r2SCAN predicts that Mg18O17(O2) [P-3m1] (temperature: 300) has a directionally averaged lattice thermal conductivity κ_l at 300 K for a monoisotopic composition (Peierls–Boltzmann equation, r2SCAN) of 33.63 W/m·K, a Γ_4ph/Γ_total of heat-carrying phonons at 300 K (r2SCAN, BTE) of 10.7 % and a phonon MFP at 50% of cumulative κ_L at 300 K from the Boltzmann transport equation with r2SCAN of 24.6 nm.

r2SCAN+rVV10 gives RbKGa2O4 [Pbca] (temperature: 300) a directionally averaged lattice thermal conductivity κ_l at 300 K for a monoisotopic composition (Peierls–Boltzmann equation, r2SCAN) of 1.10 W/m·K, a Γ_4ph/Γ_total of heat-carrying phonons at 300 K (r2SCAN, BTE) of 30.3 % and a phonon MFP at 50% of cumulative κ_L at 300 K from the Boltzmann transport equation with r2SCAN of 5.5 nm.

r2SCAN+rVV10 predicts that rhombohedral AlWSi2ON4F [R3m, No. 160] (temperature: 300) has a directionally averaged lattice thermal conductivity κ_l at 300 K for a monoisotopic composition (Peierls–Boltzmann equation, r2SCAN) of 42.09 W/m·K, a Γ_4ph/Γ_total of heat-carrying phonons at 300 K (r2SCAN, BTE) of 11.0 % and a phonon MFP at 50% of cumulative κ_L at 300 K from the Boltzmann transport equation with r2SCAN of 82.7 nm.

r2SCAN gives trigonal ZnBe15O16 [P3m1, No. 156] (temperature: 300) a directionally averaged lattice thermal conductivity κ_l at 300 K for a monoisotopic composition (Peierls–Boltzmann equation, r2SCAN) of 139.86 W/m·K, a Γ_4ph/Γ_total of heat-carrying phonons at 300 K (r2SCAN, BTE) of 4.4 % and a phonon MFP at 50% of cumulative κ_L at 300 K from the Boltzmann transport equation with r2SCAN of 67.2 nm.

r2SCAN gives monoclinic PrBiHf2O7 [Cc, No. 9] (temperature: 300) a directionally averaged lattice thermal conductivity κ_l at 300 K for a monoisotopic composition (Peierls–Boltzmann equation, r2SCAN) of 1.10 W/m·K, a Γ_4ph/Γ_total of heat-carrying phonons at 300 K (r2SCAN, BTE) of 18.7 % and a phonon MFP at 50% of cumulative κ_L at 300 K from the Boltzmann transport equation with r2SCAN of 11.4 nm.

r2SCAN+rVV10 gives CsRbGa2O4 [Pbca] (temperature: 300) a directionally averaged lattice thermal conductivity κ_l at 300 K for a monoisotopic composition (Peierls–Boltzmann equation, r2SCAN) of 1.44 W/m·K, a Γ_4ph/Γ_total of heat-carrying phonons at 300 K (r2SCAN, BTE) of 18.3 % and a phonon MFP at 50% of cumulative κ_L at 300 K from the Boltzmann transport equation with r2SCAN of 17.0 nm.

r2SCAN predicts that monoclinic MgSi10N14 [P2_1/m, No. 11] (temperature: 300) has a directionally averaged lattice thermal conductivity κ_l at 300 K for a monoisotopic composition (Peierls–Boltzmann equation, r2SCAN) of 63.65 W/m·K, a Γ_4ph/Γ_total of heat-carrying phonons at 300 K (r2SCAN, BTE) of 3.9 % and a phonon MFP at 50% of cumulative κ_L at 300 K from the Boltzmann transport equation with r2SCAN of 123.9 nm.

r2SCAN+rVV10 gives BS [P63/mmc] (temperature: 300) a directionally averaged lattice thermal conductivity κ_l at 300 K for a monoisotopic composition (Peierls–Boltzmann equation, r2SCAN) of 180.79 W/m·K, a Γ_4ph/Γ_total of heat-carrying phonons at 300 K (r2SCAN, BTE) of 1.6 % and a phonon MFP at 50% of cumulative κ_L at 300 K from the Boltzmann transport equation with r2SCAN of 268.9 nm.